According to r2SCAN+rVV10, Ca₃SbP [Cmcm] has a pressure coefficient of the band gap dE_g/dP of -7.4 meV/GPa, a calculated derivative of the band gap with respect to ln V of 0.32 eV, a calculated direct-gap volume deformation potential aV of -0.35 eV and a bulk modulus under hydrostatic loading of 43.7 GPa.